Computed values

Task: estimate the CCSD(T)//ωB97X-D3(BJ) result for the gas-phase formation of SiCl3I and AlHI2 from SiHCl3 and AlI3 via ligand exchange (remark: not checked against measurements; its basis overbinds saddles with such heavy atoms, so the barrier is probably too low).
Answer: enthalpy of activation at 298 K (singlet pathway, from separated reactants) 94.7 kJ/mol

Q: What does DFT-r2SCAN give for a vacancy of Zr in HfZrO4 [Pc] (net spin 0 μB at charge 0 and 1 μB at charge -1) (remark: the same atoms are lower as another defect; a lower electronic state was found; from an extrapolated curve; such values missed their lab check)?
A: The ΔE_rel at q = -1, initial geometry q = 0 is 3.99 eV.

Task: estimate the harmonic transition-state theory on rev-vdW-DF2 result for CHCHCO(ads) → CCHCO(ads) + H(ads) on the Ru(0001) surface (remark: this method missed its lab check on barriers).
Answer: log10 of the forward rate constant in s⁻¹ at 200 °C 10.2, log10 of the forward rate constant in s⁻¹ at 300 °C 10.8, log10 of the forward rate constant in s⁻¹ at 400 °C 11.1 and log10 of the reverse rate coefficient in s⁻¹ per surface site at 300 °C, for unit coverages of the reacting species 8.2

Task: estimate the transition-state theory on optB88-vdW//r2SCAN+rVV10 result for the reaction O-[C4H12NSi]* + Ru(EtCp)(dmpd) → O-Ru(EtCp)* + [C4H12NSi]dmpd (Ru(EtCp)(dmpd) = (2,4-dimethylpentadienyl)(ethylcyclopentadienyl)ruthenium) at a full inhibitor layer of bis(dimethylamino)dimethylsilane (bound by SiMe2(NMe2)2 + H* → SiC4H12N* + C2H7N; 2.1 per nm²) on a-SiO2 with an OH site density of 4.1 sites/nm² (1.45 nm² cell, gas at 10 Pa) (remark: not checked against measurements; from a constrained structure, not a true saddle; one patch of a glass that a learned potential made; the slab has a lower form; with estimated vibrations).
Answer: log10 of the first-order rate constant for reaction of the adsorbed species, in s⁻¹, at 250 °C -24.8

Q: What does r2SCAN+rVV10 give for the reaction Hf-N + H2O → Hf-OH + H-N of one molecule with one Hf-N bond in Hf2Si2O5N2 (amorphous) (at one 2.12 Å bond picked as typical, with the attacked Hf bonded to 3 O and 2 N, and the leaving N to 1 Si and 2 Hf at angles of 99° and 135° to the bond, with the molecule beside it, before it reacts) (remark: a learned potential made the glass)?
A: The Hf···N separation of the attacked centre and the leaving atom is 2.20 Å, the Hf···O separation of the attacked centre and the guest molecule's O is 2.23 Å, the distance between the O of the molecule and the transferred H is 0.97 Å and the r(leaving N···transferred H) is 2.89 Å.

Q: What does r2SCAN+rVV10 give for the reaction Cl* + H* → HCl(g) (recombinative desorption) at neighbouring atoms of two dimers in one row (Si-Cl and Si-H) on H-terminated Si(001)-(2×1) apart from the reaction site, with one Sb atom in the nearest equivalent top-layer site not bonded to the reaction site (no H on Sb, 2.36 nm² cell) (remark: this method missed its lab check on barriers)?
A: The ΔE‡ is 2.99 eV, the reverse activation energy from the adsorbed products is 0.00 eV and the maximum uphill energy along the full pathway through desorption, from any state to any later one is 3.17 eV.

Q: What does RPBE//rev-vdW-DF2 give for the reaction MoO2(acac)2* + O* → MoO2(CH3C(O)CHC(CH2)O)(acac)* + OH* on Mo(111) (acac: acetylacetonate)?
A: The ΔE‡ from the separately adsorbed reactants is 0.65 eV.

Task: estimate the harmonic transition-state theory on optB88-vdW//rev-vdW-DF2 result for CH3CHCH(ads) → CH2CHCH(ads) + H(ads) on the Cu(111) surface (remark: the same calculation in rev-vdW-DF2 missed its lab check on barriers).
Answer: log10 of the forward rate constant in s⁻¹ at 200 °C 0.8, log10 of the forward rate constant in s⁻¹ at 300 °C 2.8, log10 of the forward rate constant in s⁻¹ at 400 °C 4.2 and log10 of the reverse rate coefficient in s⁻¹ per surface site at 300 °C, for unit coverages of the reacting species 7.6